crystal & case & functional & remark & result \\
\hline
Si(111) covered by 1 ML H (one per top Si atom) & etch step (*Si)3SiH + H2O(g) → (*Si)2SiH(OH) + *SiH (H2O breaking the Si-Si back bond), 1.15 nm² slab cell & ωB97M-V//r2SCAN+rVV10 with a CCSD(T) cluster correction & r2SCAN+rVV10 missed its lab check on barriers & activation barrier relative to the adsorbed state 2.05 eV; apparent activation barrier relative to the separated reactants 1.94 eV; reverse reaction barrier 1.77 eV; E$_{a}$,overall (largest rise from any state to a later one) 2.05 eV \\
(101) surface of α-cristobalite SiO$_{2}$ with a single-silanol density of 4.9 nm⁻² & etch step (*O)SiF3 + HCl(g) → *OH + SiClF3(g) (HCl breaking the last Si-O back bond), A$_{cell}$ = 1.63 nm² & r2SCAN+rVV10 & this method missed its lab check on barriers & activation barrier relative to the adsorbed reactants 1.19 eV; transition state energy E$_{TS}$ referenced to the free reactants 0.76 eV; E(TS) − E(adsorbed products) 0.60 eV \\